Q: What does PBEsol ΔSCF on r2SCAN+rVV10 geometries give for a Hf atom (in C8H19HfO3; bonded to 3 O, and to 2 O of the surface) of the adsorbed product of the step O-Hf(OtBu)3* + H2O → O-Hf(OH)(OtBu)2* + tBuOH (earlier: Hf(OtBu)4 binds at O-H and loses OtBu as tBuOH) on monoclinic HfO2(-111) hydroxylated to 2.3 bridged and 2.3 terminal OH groups/nm² (θ = 0.76 nm⁻²) (remark: its lab check passed, but had no case like this; the product may have lower forms; less sure for a transition metal in a compound)?
A: The XPS chemical shift of Hf 4f7/2 from the substrate component is 0.05 eV.

Q: What does r2SCAN+rVV10 give for the reaction Al-O-H* + Hf(NMe2)4 → Al-O-Hf(NMe2)3* + HNMe2 (next cycle's ligand exchange; following O-H* + AlMe3 → O-AlMe2* + CH4 and then O-AlMe2* + H2O → O-AlMe(OH)* + CH4 and then O-AlMe(OH)* + H2O → O-Al(OH)2* + CH4; the grafted Al is bonded to one O and one OH of the surface) on silanol-terminated SiO2(101) in the α-cristobalite structure, αOH = 4.9 OH/nm² (single silanols only) (periodic surface cell, 1.63 nm²) (remark: this method missed its lab check on barriers; a barrierless path may exist; a higher saddle may lie on the way; a lower path may exist; other bonds change too; the path ends above the lowest product, and the step's own rise may be far lower; the starting surface has a lower form)?
A: The overall energy barrier including desorption (largest rise from any state to a later one) is 1.62 eV.